Simulation summary

Compound; Space group; Theory; Electronic part of the relative permittivity at the r²SCAN level
PbBi₄S₇; No. 8; r²SCAN; 12.57
ordered SnTe₀.₀₆₂₅S₁.₉₃₇₅; No. 160; r²SCAN; 6.54
Ba₂La₂Se₅; No. 64; r²SCAN; 6.42
Bi₆UO₁₂; No. 148; r²SCAN; 5.52